DFT results

Within SevenNet-0+D3(BJ) (machine-learned potential), ScIn3O6 in P-3m1 is found to have a bulk modulus K of 155 GPa.

Within PET-OMat-S (machine-learned potential), tetragonal Hf5CN4 in I4/m, No. 87 is found to have a bulk modulus K of 251 GPa.